Calculated properties

Q: What does DFT (r2SCAN) give for monoclinic Ti3N2 [C2/m]?
A: The crystallographic density Dx is 5.05 g/cm3, the decomposition energy ΔEd (compound minus competing phases) is 5 meV per atom, the cohesive energy per atom is 6.40 eV per atom and the DOS at EF is 0.55 per eV per atom.

Task: estimate the r2SCAN+rVV10 result for Cs6Ga13Al4Si4As13 [F-43m].
Answer: crystallographic density Dx 4.99 g/cm3, cohesive energy per atom 3.30 eV per atom and DOS at EF 0.207 per eV per atom

Q: What does DFT (r2SCAN) give for rhombohedral Ta3Ni5O12 [R-3]?
A: The crystallographic density Dx is 8.00 g/cm3, the decomposition energy ΔEd (compound minus competing phases) is 100 meV per atom, the cohesive energy per atom is 6.13 eV per atom and the DOS at EF is 0.31 per eV per atom.

Q: What does DFT (r2SCAN) give for half-Heusler PtMgSb?
A: The crystallographic density Dx is 9.11 g/cm3, the decomposition energy ΔEd (compound minus competing phases) is -100 meV per atom, the cohesive energy per atom is 4.09 eV per atom and the DOS at EF is 0.41 per eV per atom.

Q: What does DFT (r2SCAN) give for triclinic Zn9InC10N20 [P1]?
A: The crystallographic density Dx is 3.43 g/cm3, the decomposition energy ΔEd (compound minus competing phases) is 28 meV per atom and the cohesive energy per atom is 4.80 eV per atom.

Task: estimate the DFT (LDA) result for orthorhombic SnWO4 (tin tungstate) [Pnna].
Answer: crystallographic density Dx 7.72 g/cm3 and decomposition energy ΔEd (compound minus competing phases) -3 meV per atom

Task: estimate the DFT (r2SCAN) result for tetragonal PbS2 (lead(IV) sulfide) [I4/mcm].
Answer: crystallographic density Dx 6.30 g/cm3, decomposition energy ΔEd (compound minus competing phases) 45 meV per atom and cohesive energy per atom 3.31 eV per atom

Q: What does DFT (r2SCAN) give for monoclinic Fe2ScTbSi4 [P2_1/m]?
A: The crystallographic density Dx is 5.72 g/cm3 and the DOS at EF is 0.334 per eV per atom.

Q: What does DFT (r2SCAN) give for rhombohedral Mg45ScY12 [R-3m]?
A: The crystallographic density Dx is 2.54 g/cm3, the decomposition energy ΔEd (compound minus competing phases) is 21 meV per atom, the cohesive energy per atom is 2.32 eV per atom and the DOS at EF is 0.66 per eV per atom.

Task: estimate the DFT (r2SCAN) result for LiZnN [F-43m].
Answer: crystallographic density Dx 4.98 g/cm3, decomposition energy ΔEd (compound minus competing phases) -96 meV per atom and cohesive energy per atom 3.00 eV per atom
In experiments on LiZnN (F-43m), the density is 4.61 g/cm³ (antifluorite type).

Task: estimate the DFT (r2SCAN) result for PtTi8As4Te8 [R-3m].
Answer: crystallographic density Dx 6.76 g/cm3, decomposition energy ΔEd (compound minus competing phases) 59 meV per atom, cohesive energy per atom 4.32 eV per atom and DOS at EF 0.46 per eV per atom

Q: What does DFT (r2SCAN) give for rhombohedral Hf15Ba16TeO48 [R3m]?
A: The crystallographic density Dx is 8.16 g/cm3, the decomposition energy ΔEd (compound minus competing phases) is 21 meV per atom and the cohesive energy per atom is 6.87 eV per atom.